DFT-r2SCAN gives the thulium molybdenum oxide TmMoO₄ in I4₁/amd (remark: 4f levels left out) a calculated electronic band gap of 0.06 eV.
DFT-r2SCAN predicts that the (221) surface plane of zirconium rhodium boride ZrRh₃B in Pm-3m has a surface formation energy of 2.35 J/m2.
r2SCAN, with a whole hole gives indium pyrosilicate (In₂Si₂O₇) in C2/m (element: O, hole: whole) an O K-edge E_0 (first inflection, FCH) of 533.0 eV, a full-core-hole first-peak position in O 1s XAS of 533.6 eV, a full-core-hole (FCH) O 1s photoabsorption cross section at the lowest-energy peak of 0.571 Mb and a position of the oxygen K-edge absorption maximum in the full core-hole (FCH) approximation of 537.6 eV.
HSE06, on the structure from r2SCANh, of the electrons alone, at long wavelengths predicts that the lanthanum silver oxide La₃AgO₆ in P2/m has a n (HSE06) of 2.169 and a birefringence at the HSE06 level of 0.341.
DFT-r2SCAN predicts that the (114) surface of SmCuIn2 in I4/mmm has a vacuum work function of 3.81 eV.
r2SCAN+rVV10 gives Hg5Te4S in P3m1 a V/N of 32.9 Å³ per atom.
strained cells' levels (r2SCAN, without spin-orbit coupling) predicts that CdAlSbS in R3m has a DP constant for holes of 3.5 eV.
r2SCAN+rVV10 gives Cs₂NaSbBr₆ in Fm-3m a V/N of 35.5 Å³ per atom.
Boltzmann equation in r2SCAN+U gives CeMnTeO6 in P-31c a κ_C/(κ_P + κ_C) at T = 300 K (r2SCAN+U phonon BTE) of 7.16 % and an average frequency-normalised phonon broadening at 300 K from r2SCAN+U Boltzmann transport calculations of 2.15 %.
DFT-r2SCAN gives the (221) surface plane of Sc₂Ni₂Zn intermetallic in P4/mbm (no spin) a surface formation energy of 1.48 J/m2.
a calculation of effective masses (r2SCAN on HSE06's structure, without spin-orbit coupling) gives CuAu-ordered InAlAs₂ in P-4m2 a DOS effective mass of electrons m_de of 0.09 m_e, a hole density-of-states effective mass of 0.95 m_e, an average hole effective mass of 0.41 m_e, a minimum energy separation to the next conduction band for states near the CBM of 0.76 eV, a smallest principal value of the conduction-band effective mass tensor of 0.08 m_e and a maximum directional electron effective mass of 0.14 m_e.
DFT-r2SCAN gives Lu2Zr2O7 in C2/m an enthalpy of formation of -3.68 eV per atom.
DFT-r2SCAN predicts that Ni3Zn4 in P63/m has a root mean square Fermi velocity of 4.82 10⁵ m/s, a Drude plasma frequency for E ∥ a of 4.49 eV, an ω_p,b of 4.49 eV and a ħω_p,c of 5.74 eV.
r2SCAN+U gives the aluminum vanadium oxide Al₃VO₆ in R3 an enthalpy of formation of -3.15 eV per atom.
DFT-r2SCAN predicts that the zirconium tin oxide ZrSn₄O₁₀ in P-1 has an enthalpy of formation of -2.22 eV per atom.
DFT-r2SCAN predicts that the Ca₄Al₆O₁₂Te (211) surface in I-43m has a surface formation energy of 1.36 J/m2.
DFT-r2SCAN predicts that the yttrium platinum arsenide YPt₈As₂ in C2/m has a D_calc of 15.88 g/cm3, an E_compound − E_competing phases of 45 meV per atom, a cohesive energy of 5.55 eV per atom and a density of states at the Fermi energy of 0.48 per eV per atom.
DFT-r2SCAN predicts that strontium diazide (Sr(N₃)₂) in Fddd has a maximum directional lattice thermal conductivity at 300 K from the Boltzmann transport equation with r2SCAN of 1.83 W m⁻¹ K⁻¹ and a κ_L/κ_L,bulk for a grain size of 50 nm (r2SCAN, 300 K) of 79.1 %.
DFT-r2SCAN gives Ba3MgSb2O9 in P63/mmc a D_calc of 6.36 g/cm3, an E_compound − E_competing phases of -65 meV per atom and a cohesive energy of 5.10 eV per atom.
DFT-HSE06 predicts that BaCa2O3 in P-3m1 has a calculated smallest direct gap of 4.07 eV.
DFT-PBEsol gives the hafnium tin carbide Hf₃SnC in Cmcm an enthalpy of formation of -0.70 eV per atom.
DFT-r2SCAN predicts that the lanthanum silicide La₃Si in Pnma has a V/N of 32.9 Å³ per atom.
DFT-r2SCAN gives Sm-type thulium (remark: 4f moments left out) a max. atomic moment of 0.26 μ_B, a volume magnetization μ_0M of 0.00 T, a magnitude of the spin polarization at the Fermi level of 0.00 % and an energy by which FM order is favored over the best competing order of -32 meV per magnetic atom. When Tm (phase not stated) is measured, the ordered moment is 7 μB (for Tm, 4.2 K, neutron diffraction) and the saturation magnetisation is 2.7 T (4 K).
DFT-HSE06 gives disodium hexatitanate (Na₂Ti₆O₁₃) in C2/m a lattice thermal conductivity κ_a at 300 K (Boltzmann transport, HSE06 hybrid functional) of 1.33 W m⁻¹ K⁻¹, a b-axis lattice thermal conductivity at 300 K (HSE06, phonon BTE) of 2.69 W m⁻¹ K⁻¹, a κ_L along c at 300 K (HSE06, phonon BTE) of 2.42 W m⁻¹ K⁻¹, a MFP below which phonons contribute 50% of κ_lat at 300 K (HSE06, BTE) of 1.5 nm, a direction-averaged LTC in the isotopically pure limit at 300 K (phonon BTE at the HSE06 level) of 2.16 W m⁻¹ K⁻¹ and a four-phonon scattering fraction for heat-carrying phonons at 300 K (BTE, HSE06) of 18.0 %.